* Y₃CrO₆ [R3̄]: r2SCAN+U shifted to the HSE06 gap refractive index at long wavelengths 1.93, electronic permittivity 3.71, refractive index at 589 nm 1.96, birefringence at long wavelengths 0.020, birefringence at 589 nm 0.021, Abbe number 44
* VOF [Pnma]: r2SCAN+U electron mass (along c) 2.6 m_e, electron mass (along a) 14 m_e, electron mass (along b) 19 m_e
* TlZnBr₃ [P1]: r2SCAN+rVV10 band centre from the valence band top (filled shells, Br 4p) -1.56 eV
* Al₂CrS₄ [Fd3̄m]: DFT (r2SCAN) colour CIELAB (L*) 50, colour CIELAB (a*) -7, colour CIELAB (b*) -2, colour CIELAB (C*) 7